Simulation summary

DFT-PBEsol gives the (101) surface of PaBr4 (space group I41/amd) (11.8 Å film) (remark: doubtful: the cells may differ in a second way, such as a distortion that only some of them made, so their differences needn't come from the stated change) an E_surf of 0.04 J m⁻².

PBEsol+D3(BJ) gives a (10-10)-oriented surface of CdAl (space group R-3m) (4.3 Å film) (remark: doubtful: it includes the strain energy of another functional's geometry) an E_surf of 1.13 J m⁻².

PBEsol+D3 gives a (100)-oriented surface of Bi2Se3 (dibismuth triselenide) (space group Pnma) (11.6 Å film) (remark: doubtful: it includes the strain energy of another functional's geometry) an E_surf of 0.37 J m⁻².

PET-OMat-S (machine-learned potential) gives a (001)-oriented surface of Mo2CoS4 (space group C2/m) (16.1 Å film) an E_surf of 1.82 J m⁻².

MACE-MPA-0 (machine-learned potential) predicts that a (10-10)-oriented surface of TiO (titanium(II) oxide) (space group P-62m) (11.6 Å film) has an E_surf of 1.14 J m⁻².

SevenNet-l3i5 (machine-learned potential) predicts that a (10-10)-oriented surface of CoNiSi4 (space group R-3m) (4.4 Å film) has an E_surf of 1.59 J m⁻².

DFT-PBE predicts that a (100)-oriented surface of Ga2AlAs2Sb (space group Imm2) (8.4 Å film) has an E_surf of 0.54 J m⁻².

DFT-PBE gives a (100)-oriented surface of GaAl2As3 (space group I-4m2) (8.0 Å film) (remark: doubtful: it includes the strain energy of another functional's geometry) an E_surf of 0.66 J m⁻².